DFT results

## Co [P63/mmc], under a constant hydrostatic tension of 2 GPa, in shear on (0001) along [1-100], other stresses relaxed, stress and strain counted from the hydrostatic state
r2SCAN results
true (Cauchy) shear stress when sheared by 7.9%: 3.52 GPa
true (Cauchy) shear stress when sheared by 8.8%: 3.56 GPa
true (Cauchy) shear stress when sheared by 9.2%: 3.55 GPa
true (Cauchy) shear stress when sheared by 9.6%: 3.43 GPa